First-principles data

AgPdH2 [No. 166] | DFT (PBEsol) | logarithmically averaged phonon energy ħω_log 20.6 meV | defect-free London length λL 39 nm | coherence length ξ of the defect-free superconductor 1877 nm | electron–phonon coupling constant times mean square phonon energy 2169 meV²
Be2LiKF6 [No. 88] | HSE06 hybrid DFT | calculated lowest direct bandgap 9.35 eV
BiTlCs2 [No. 225] | r2SCAN+rVV10 (remark: without LO-TO splitting) | highest-frequency Γ mode without LO–TO splitting 73 1/cm
Sillén-type BaBiO2Br [Cmcm] | r2SCAN+rVV10 | ΔHf -2.19 eV atom⁻¹